rev-vdW-DF2 gives PFO* → PF* + O* on Rh(211) (remark: the barrier may be too low, as DFT didn't follow the whole path) a O-P distance in the transition state (breaking bond) of 2.39 Å, a magnitude of the transition state's imaginary frequency (rigid slab) of 164 cm-1, a net Bader charge on the adsorbate in the transition state of -0.48 e and a zero-point correction to the forward barrier of -0.02 eV. rev-vdW-DF2 predicts that the elementary step PO* → O* + P* on the Si-terminated (011) facet of IrSi (indexed in the cell with b < a < c) has a O-P distance in the transition state (breaking bond) of 2.73 Å, a magnitude of the transition state's imaginary frequency (rigid slab) of 105 cm-1, a net Bader charge on the adsorbate in the transition state of -1.12 e and a zero-point correction to the forward barrier of -0.03 eV. rev-vdW-DF2 predicts that the reaction PO* → O* + P* on Ru(10-15) has a O-P distance in the transition state (breaking bond) of 2.25 Å, a magnitude of the transition state's imaginary frequency (rigid slab) of 197 cm-1, a net Bader charge on the adsorbate in the transition state of -0.77 e and a zero-point correction to the forward barrier of -0.03 eV. rev-vdW-DF2 gives PO* dissociation to O* and P* on the Al/Co-terminated CoAl(110) surface a O-P distance in the transition state (breaking bond) of 1.97 Å, a magnitude of the transition state's imaginary frequency (rigid slab) of 110 cm-1, a net Bader charge on the adsorbate in the transition state of -1.43 e and a zero-point correction to the forward barrier of -0.04 eV. rev-vdW-DF2 predicts that the reaction POF3* → PF3* + O* on Ir(111) has a O-P distance in the transition state (breaking bond) of 2.11 Å, a magnitude of the transition state's imaginary frequency (rigid slab) of 162 cm-1, a net Bader charge on the adsorbate in the transition state of -0.59 e and a zero-point correction to the forward barrier of -0.02 eV. rev-vdW-DF2 gives the reaction PF2O* → PF2* + O* on Pt(111) a O-P distance in the transition state (breaking bond) of 2.24 Å, a magnitude of the transition state's imaginary frequency (rigid slab) of 198 cm-1, a net Bader charge on the adsorbate in the transition state of -0.29 e and a zero-point correction to the forward barrier of -0.06 eV.